Simulation summary

DFT (r2SCAN) gives neutral V$_{P}$ (site 4 of 5) in B$_{6}$P$_{5}$As in Cm (36-site supercell) an average outward displacement of the defect's nearest neighbors of 0.141 Å and a max. displacement of host atoms of 0.176 Å.
DFT (PBEsol) gives a neutral Pb vacancy (5-fold site) in Pb2GeS4 in P21/c (28-atom cell) an average outward displacement of the defect's nearest neighbors of 0.063 Å and a max. displacement of host atoms of 0.229 Å.